a Fd-3m La2Hf2O7(110)/R-3m RbNdSe2(0001) stack was studied in r²SCAN+rVV10 with HSE06 band edges (remark: 4f levels left out), where its valence offset (film less substrate) equals -2.66 eV and its conduction offset (film less substrate) equals 0.73 eV.